crystal; symmetry; case; functional; electron affinity χ [eV]
monoclinic SrBiO₂Cl; P2₁/m; (010) surface, 8.4 Å film; LDA; 2.62
monoclinic Mg₂GeSiO₆; P2₁/c; (010) surface, 7.6 Å film; r²SCAN; 3.37
orthorhombic Cd₃Zn₂Se₂Te₃; Imm2; (100) surface, 6.5 Å film; PBEsol+D3(BJ); 4.00
monoclinic BaCoTe₂O₈; C2/m; (100) surface, 8.4 Å film; HSE06; 4.68